## gallium(III) nitride, (V_Ga + S_N) complex, charge -1, spin 1/2, about C1 symmetry, nucleus: Ga with 4 N at 1.92 to 1.95 Å, 1.94 Å from the atom with the most spin
hybrid DFT (HSE06) results
remark: the isotropic part lacks core polarization
isotropic ⁶⁹Ga hyperfine coupling a: -96.9 MHz
axial ⁶⁹Ga hyperfine coupling b (A∥ = a + 2b): 3.38 MHz

## β-Ga2O3 [C2/m], Hf on Ga's site next to Li on Ga's site, charge 0, spin 1/2, on the Ga site with 6 O at a mean 2.00 Å and the Ga site with 6 O at a mean 2.00 Å, about C1 symmetry, nucleus: Ga with 4 O at 1.81 to 1.90 Å, 1.9 Å from the atom with the most spin
hybrid DFT (HSE06) results
remark: the isotropic part lacks core polarization
isotropic ⁶⁹Ga hyperfine coupling a: -85.6 MHz
axial ⁶⁹Ga hyperfine coupling b (A∥ = a + 2b): 2.34 MHz

## zinc-blende GaAs [F-43m], B on Ga's site next to a vacancy of Ga, charge 0, spin 3/2, about Cs symmetry, nucleus: Ga with 4 As at 2.44 to 2.49 Å, 2.49 Å from the atom with the most spin, mean of 2 alike
DD-PBE0 on HSE06 geometries results
remark: the ground state is unsure; the isotropic part lacks core polarization
isotropic ⁶⁹Ga hyperfine coupling a: -13.8 MHz
axial ⁶⁹Ga hyperfine coupling b (A∥ = a + 2b): 1.62 MHz

## gallium(III) phosphide, (S_P + N_P) complex, charge 0, spin 1/2, about Cs symmetry, nucleus: Ga with 1 N at 2.03 Å and 3 P at 2.37 to 2.40 Å, 3.33 Å from the atom with the most spin
PBEsol on HSE06 geometries results
remark: this charge is never the stable one; the isotropic part lacks core polarization
isotropic ⁶⁹Ga hyperfine coupling a: 313 MHz
axial ⁶⁹Ga hyperfine coupling b (A∥ = a + 2b): 6.74 MHz

## magnesia, (Na_Mg + Ga_Mg) complex, charge -1, spin 1/2, about C2v symmetry, nucleus: Ga with 6 O at 2.08 to 2.29 Å, part of the defect and with the most spin
DD-PBE0 on HSE06 geometries results
remark: this charge is never the stable one; the isotropic part lacks core polarization
isotropic ⁶⁹Ga hyperfine coupling a: 8487 MHz
axial ⁶⁹Ga hyperfine coupling b (A∥ = a + 2b): 6.08 MHz

## InGaZnO4 [P2/m], W on In's site next to a vacancy of In, Ga and Zn ordered in rows, charge -1, spin 1/2, on the In site with 6 O at a mean 2.19 Å and the In site with 6 O at a mean 2.19 Å, about C1 symmetry, nucleus: Ga with 5 O at 1.87 to 2.17 Å, 3.57 Å from the atom with the most spin
DD-PBE0 on HSE06 geometries results
remark: sensitive to the k-mesh; the isotropic part lacks core polarization
isotropic ⁶⁹Ga hyperfine coupling a: 60.2 MHz
axial ⁶⁹Ga hyperfine coupling b (A∥ = a + 2b): 2.62 MHz

## aluminum nitride, (Li_Al + Ga_Al) complex, charge 0, spin 1, about Cs symmetry, nucleus: Ga with 4 N at 1.92 to 1.95 Å, part of the defect, 3.17 Å from the atom with the most spin
r2SCAN on HSE06 geometries results
remark: the isotropic part lacks core polarization; in a test radical the isotropic part was over 25% off the all-electron value
isotropic ⁶⁹Ga hyperfine coupling a: -45.6 MHz
axial ⁶⁹Ga hyperfine coupling b (A∥ = a + 2b): -0.76 MHz

## diamond (carbon), Ga_C, charge 0, spin 1/2, about C3v symmetry, nucleus: Ga with 4 C at 1.78 to 1.86 Å, part of the defect, 1.86 Å from the atom with the most spin
DD-PBE0 on HSE06 geometries results
remark: the isotropic part lacks core polarization
isotropic ⁶⁹Ga hyperfine coupling a: -130 MHz
axial ⁶⁹Ga hyperfine coupling b (A∥ = a + 2b): 73.5 MHz